BLYP run on WSi2C3 (space group Imm2) finished: density of states within about 0.2 eV of the Fermi level = 0.415 states/eV per atom
PBEsol run on Hf2PdCu2 intermetallic (space group P4/mbm), (100) surface plane, 10.2 Å thick layer finished: density of states within about 0.2 eV of the Fermi level = 0.792 states/eV per atom
r²SCAN run on Hf4ZrRh intermetallic (space group P4/mmm), (110) surface plane, 6.8 Å thick layer finished: density of states within about 0.2 eV of the Fermi level = 1.209 states/eV per atom
HSE12s run on Rh2Pt (space group Pnma), (100) surface, 10.8 Å film finished: density of states within about 0.2 eV of the Fermi level = 0.853 states/eV per atom
r2SCAN+SOC run on barium palladium tin antimonide (BaPd2SnSb) (space group P4/nmm), (100) surface plane, 7.0 Å thick layer finished: density of states within about 0.2 eV of the Fermi level = 0.625 states/eV per atom
HSE06 run on YbSn3 intermetallic, (111) slab, approximately 11 Å thick, with Pb on the outermost Sn sites finished: density of states within about 0.2 eV of the Fermi level = 0.362 states/eV per atom
BLYP run on HfMnAu4 intermetallic (space group P4/mmm) finished: density of states within about 0.2 eV of the Fermi level = 0.440 states/eV per atom, spin polarisation near the Fermi level = 12.14 %, largest spin moment on one atom = 3.891 μB
rev-vdW-DF2 run on barium copper silicide (BaCu2Si) (space group Pmmn), (010) surface plane, 13.1 Å thick layer finished: density of states within about 0.2 eV of the Fermi level = 0.401 states/eV per atom
r²SCAN run on Sc4PdNi3 intermetallic (space group R-3m), (10-10) surface plane, 3.9 Å thick layer finished: density of states within about 0.2 eV of the Fermi level = 0.746 states/eV per atom
PBEsol run on Hf6MoAl intermetallic (space group I4/mmm), (100) surface plane, 9.0 Å thick layer finished: density of states within about 0.2 eV of the Fermi level = 0.951 states/eV per atom
PBEsol run on HfPd2Au6 intermetallic, (100) slab, thickness ≈ 12 Å, indices referred to the ordered cell, Hg substituted for the outermost Au finished: density of states within about 0.2 eV of the Fermi level = 0.393 states/eV per atom
HISS run on Nb2VC2 (space group C2/m), (001) surface, 22.1 Å film finished: density of states within about 0.2 eV of the Fermi level = 0.291 states/eV per atom
BEEF-vdW run on ScCu2Si (space group Cmcm) finished: density of states within about 0.2 eV of the Fermi level = 0.431 states/eV per atom
BEEF-vdW run on RuPtAl4 (space group R-3m), (11-20) surface, 6.2 Å film finished: density of states within about 0.2 eV of the Fermi level = 0.502 states/eV per atom
LDA run on Ti2TaMo2 intermetallic (space group R-3m), (0001) surface plane, 4.6 Å thick layer finished: density of states within about 0.2 eV of the Fermi level = 0.935 states/eV per atom
HSE06 run on Ti3Ir2NiIn2Al (space group Amm2), (010) surface, 6.3 Å film finished: density of states within about 0.2 eV of the Fermi level = 0.750 states/eV per atom
PBEsol run on yttrium zirconium phosphide (YZrP2) (space group R-3m), (10-10) surface plane, 7.7 Å thick layer finished: density of states within about 0.2 eV of the Fermi level = 0.676 states/eV per atom
HISS run on SrAu2Cu intermetallic (space group R-3m) finished: density of states within about 0.2 eV of the Fermi level = 0.220 states/eV per atom, mean Fermi velocity = 9.878 10⁵ m/s
r²SCAN run on Cr5Ir (space group P4/mmm), (110) surface, 8.0 Å film (remark: doubtful) finished: density of states within about 0.2 eV of the Fermi level = 0.843 states/eV per atom, spin polarisation near the Fermi level = 35.58 %, largest spin moment on one atom = 2.887 μB
HSE06 run on MgIrCoAl intermetallic (space group F-43m), (110) surface plane, 16.8 Å thick layer finished: density of states within about 0.2 eV of the Fermi level = 0.333 states/eV per atom, spin polarisation near the Fermi level = -19.31 %, largest spin moment on one atom = 1.864 μB
MS-PBEl run on WCr (space group P4/nmm), (001) surface, 18.0 Å film finished: density of states within about 0.2 eV of the Fermi level = 0.854 states/eV per atom
SG4 run on Ca5Zn4Ga intermetallic (space group P4/mmm) finished: density of states within about 0.2 eV of the Fermi level = 0.634 states/eV per atom
HSE06 run on zirconium cobalt phosphide (ZrCo4P2) (space group P4_2/mnm), (001) surface plane, 7.0 Å thick layer finished: density of states within about 0.2 eV of the Fermi level = 0.168 states/eV per atom, spin polarisation near the Fermi level = -53.64 %, largest spin moment on one atom = 1.840 μB
EV93 run on iron silicide (Fe5Si) (space group P-3m1), (10-10) surface plane, 6.8 Å thick layer finished: density of states within about 0.2 eV of the Fermi level = 0.802 states/eV per atom, spin polarisation near the Fermi level = -32.69 %, largest spin moment on one atom = 2.655 μB